{"formula": "orthorhombic PdBaSb2", "sg": "Cmcm, #63", "xc": "r²SCAN+rVV10", "unscreened plasma energy of free electrons [eV]": 3.59, "least unscreened plasma energy over polarisations [eV]": 2.09, "lowest plasmon [eV]": 11.40, "plasmonic quality −ε1/ε2 at 633 nm": 0.10, "sunlight absorbed by an opaque piece [%]": 46, "daylight through a 10 nm film [%]": 39}
{"formula": "cubic TlHo", "sg": "Pm-3m, #221", "xc": "r2SCAN meta-GGA", "bulk modulus [GPa]": 63}
{"formula": "Li4CrSbPo2O12", "sg": "P1", "xc": "HSE06 hybrid DFT", "calculated band gap [eV]": 1.00}
{"formula": "La3Ni2PtZn3", "sg": "P-62m", "xc": "r2SCAN meta-GGA", "mean Bader basin volume (La) [Å³]": 22.2, "mean Bader basin volume (Ni) [Å³]": 20.3, "mean Bader basin volume (Pt) [Å³]": 24.5, "mean Bader basin volume (Zn) [Å³]": 17.4}
{"formula": "tetragonal ZnRhTi4", "sg": "P4/mmm, #123", "xc": "r2SCAN meta-GGA", "interband ε2 (0.5 eV)": 39, "interband ε2 (0.75 eV)": 45, "interband ε2 (1 eV)": 35, "interband ε2 (1.25 eV)": 32, "interband ε2 (1.5 eV)": 28, "interband ε2 (2 eV)": 31}
{"formula": "tetragonal AlAu6Ba", "sg": "P4/mmm, #123", "xc": "r2SCAN meta-GGA", "mean Bader charge (Ba) [e]": 1.38, "mean Bader charge (Au) [e]": -0.57, "mean Bader charge (Al) [e]": 2.07}
{"formula": "orthorhombic Ir3Co", "sg": "Pmmn, #59", "xc": "r2SCAN meta-GGA", "sizes of spin moments (with spin-orbit coupling, Co) [μB]": 2.07, "sizes of spin moments (with spin-orbit coupling, Ir) [μB]": 0.33, "net spin moment (with spin-orbit coupling) [μB per formula unit]": 2.92}
{"formula": "trigonal Cu3NiSr2Si2", "sg": "P3m1, #156", "xc": "r2SCAN meta-GGA", "states at the Fermi level [per eV per atom]": 0.39}
{"formula": "Fe2(PO4)Cl", "sg": "C2/c", "xc": "r²SCAN+U", "formation energy [eV/atom]": -1.99}
{"formula": "BaMgIrZn2", "sg": "P4/mmm", "xc": "r2SCAN meta-GGA", "interband ε2 (0.5 eV)": 7.7, "interband ε2 (0.75 eV)": 7.4, "interband ε2 (1 eV)": 5.0, "interband ε2 (1.25 eV)": 3.2, "interband ε2 (1.5 eV)": 2.8, "interband ε2 (2 eV)": 6.8}
{"formula": "trigonal VCaSrF6", "sg": "P-31c, #163", "xc": "r²SCAN+U", "electron density of states mass [m_e]": 0.36, "effective density of conduction states at 300 K [per cm³]": 5.3e+18, "distance to the next conduction band of its spin [eV]": 1.32, "distance to the conduction bottom of the other spin [eV]": 0.22, "hole density of states mass [m_e]": 40, "effective density of valence states at 300 K [per cm³]": 6.4e+21}
{"formula": "tetragonal Ga2ZnAgLa", "sg": "I-4m2, #119", "xc": "r2SCAN meta-GGA", "field gradient Vzz (La) [×10²¹ V/m²]": 6.10, "field gradient's asymmetry (La)": 0.00, "quadrupole coupling size (La) [MHz]": 30.4, "highest NQR line (La) [MHz]": 6.51, "field gradient Vzz (Ag) [×10²¹ V/m²]": -3.35, "field gradient's asymmetry (Ag)": 0.00}
{"formula": "Ag3Au4Zn2", "sg": "C2/m", "xc": "r2SCAN meta-GGA", "permittivity at 633 nm (ε1)": -18, "permittivity at 633 nm (ε2)": 4.8}
{"formula": "CsNaTiSe3", "sg": "Cmcm", "xc": "r²SCAN+rVV10", "formation energy [eV/atom]": -1.42}
{"formula": "rhombohedral Fe9Ti2Sc", "sg": "R-3m, #166", "xc": "r2SCAN meta-GGA", "electrons per atom (filled shells, Sc 3d)": 1.9, "band centre from the Fermi level (filled shells, Sc 3d) [eV]": -1.97, "electrons per atom (filled shells, Ti 3d)": 2.9, "band centre from the Fermi level (filled shells, Ti 3d) [eV]": -1.86, "electrons per atom (filled shells, Fe 3d)": 6.8, "band centre from the Fermi level (filled shells, Fe 3d) [eV]": -2.41}
{"formula": "orthorhombic Al3RhY2LaSi2", "sg": "Amm2, #38", "xc": "r2SCAN meta-GGA", "resistivity times mean free path along worst axis [×10⁻¹⁶ Ω m²]": 41.6}